[PBE] titanium platinum silicide TiPtSi (Pnma), neutral Ti on the Pt site (Ti_Pt), 24 atoms per supercell: mean outward NN displacement Δr around the defect = -0.012 Å, displacement d_max of the most displaced host atom = 0.109 Å